| crystal | system | theory | remark | result |
|---|---|---|---|---|
| (0001) surface of ruthenium with every fcc hollow occupied by one hydrogen atom | surface Ru atom (bonded to 2 H and 9 Ru, and to F of the adsorbate; level with the adsorbate-free surface's top heavy atom; one of 3 alike) beside reacted F2 (split into HF (with H from the slab, with no bond to the surface) and F (on Ru)), coverage 0.99 per nm² | r2SCAN+rVV10 | other products may be lower | bond length Ru-H 1.90 Å; shortest bond length Ru-Ru 2.59 Å; longest bond length Ru-Ru 2.74 Å; bond length Ru-F (to the adsorbate) 2.29 Å |
| bare (110) face of RuAl | surface Ru atom (bonded to H, 6 Al and 4 Ru; 0.1 Å above the adsorbate-free surface's top heavy atom; one of 2 alike) beside reacted SiH3(NiPr2) (split into C6H15NSi (on Al and Ru) and 2 × H (on Ru)), coverage 1.00 per nm² | r2SCAN+rVV10 | other products may be lower | bond length Ru-H 1.97 Å; shortest bond length Ru-Al 2.52 Å; longest bond length Ru-Al 2.61 Å; shortest bond length Ru-Ru 2.99 Å; longest bond length Ru-Ru 3.04 Å |